Computed values

crystal, case, functional, remark, shortest bond length O-Ti [Å], longest bond length O-Ti [Å], bond length O-Si (to the adsorbate) [Å]
OH-terminated anatase TiO2(001) (4.7 terminal OH nm⁻²), "surface O atom (bonded to 2 Ti, and to Si of the adsorbate; 1.1 Å below the adsorbate-free surface's top heavy atom) beside intact adsorbed SiF4, 0.78 nm⁻² coverage", r2SCAN+rVV10, the real surface's full reconstruction is left out, 1.97, 2.06, 1.66